Simulation summary

* PtCu3 (space group Pm-3m), Pb substituting for Pt, 12.5% Pb: PBEsol D(E) averaged from about 0.4 eV below to about 0.4 eV above E<sub>F</sub> 0.326 states/eV per atom
* C49 TiSi2 (space group Cmcm), W substituting for Ti, 25% W: PBE D(E) averaged from about 0.4 eV below to about 0.4 eV above E<sub>F</sub> 0.398 states/eV per atom
* Pt3CuAl4 (space group R3), Cd substituting for Al (next to 2 Cu and 5 Pt), 6.25% Cd: revPBE D(E) averaged from about 0.4 eV below to about 0.4 eV above E<sub>F</sub> 0.179 states/eV per atom
* Nb₃MoCN₂ (space group I4mm, tetragonal), neutral antisite N on the C sublattice (NC), 35-atom cell: PBEsol D(E) averaged from about 0.4 eV below to about 0.4 eV above E<sub>F</sub> 0.492 states/eV per atom
* TiWCN (space group #156), substitutional zirconium on the titanium site (Zr<sub>Ti</sub>), 25% Zr: r²SCAN D(E) averaged from about 0.4 eV below to about 0.4 eV above E<sub>F</sub> 0.166 states/eV per atom, spin polarization around the Fermi energy -10.24 %, largest local spin magnetic moment μ<sub>spin</sub> 0.800 μB
* MgYTl (space group #189): r²SCAN D(E) averaged from about 0.4 eV below to about 0.4 eV above E<sub>F</sub> 0.246 states/eV per atom
* VTaNbC<sub>3</sub> (space group #156), neutral tantalum-on-niobium antisite (Ta<sub>Nb</sub>), 24-atom cell: optB88-vdW D(E) averaged from about 0.4 eV below to about 0.4 eV above E<sub>F</sub> 0.406 states/eV per atom
* HfWO<sub>4</sub> (space group #14): LDA D(E) averaged from about 0.4 eV below to about 0.4 eV above E<sub>F</sub> 0.534 states/eV per atom
* double perovskite Ba<sub>2</sub>CaIrO<sub>6</sub>, substitutional lanthanum on the barium site (La<sub>Ba</sub>), 1 in 6: vdW-DF2 (remark: doubtful) D(E) averaged from about 0.4 eV below to about 0.4 eV above E<sub>F</sub> 0.666 states/eV per atom
* PdTeSe (space group #156): PBE D(E) averaged from about 0.4 eV below to about 0.4 eV above E<sub>F</sub> 0.419 states/eV per atom
* ordered Zr<sub>0.5</sub>Hf<sub>0.5</sub>N (space group #123), neutral hafnium-on-zirconium antisite (Hf<sub>Zr</sub>), 32-atom cell: LDA D(E) averaged from about 0.4 eV below to about 0.4 eV above E<sub>F</sub> 0.291 states/eV per atom
* CeMg2Si2-type BaPd<sub>2</sub>As<sub>2</sub>: LDA D(E) averaged from about 0.4 eV below to about 0.4 eV above E<sub>F</sub> 0.525 states/eV per atom
* Hf3ZrC4 (space group R-3m), Nb substituting for Hf (site 2 of 2), 1 in 12: PBE D(E) averaged from about 0.4 eV below to about 0.4 eV above E<sub>F</sub> 0.162 states/eV per atom
* TaMoS<sub>2</sub>Se<sub>2</sub> (space group #156), substitutional antimony on the selenium site (Sb<sub>Se</sub>) (next to 3 Mo), 1 in 8: SCAN (remark: doubtful) D(E) averaged from about 0.4 eV below to about 0.4 eV above E<sub>F</sub> 0.506 states/eV per atom
* Hf8C5 (space group R-3m): revTPSS D(E) averaged from about 0.4 eV below to about 0.4 eV above E<sub>F</sub> 0.401 states/eV per atom
* HfTi<sub>2</sub>Co<sub>3</sub>Ge<sub>2</sub>Si (space group #6): RPBE D(E) averaged from about 0.4 eV below to about 0.4 eV above E<sub>F</sub> 0.721 states/eV per atom